Computed values

At the r2SCAN+D3(BJ) level, Ta₂Te₃ (C2/m, No. 12) ([010] axis strained uniaxially by -1.5%) shows an average DOS within approximately ±0.2 eV of the Fermi level of 0.406 states/eV per atom, an elastic strain energy of 2.371 meV/atom and a σ (uniaxial, tension positive) of -1.483 GPa.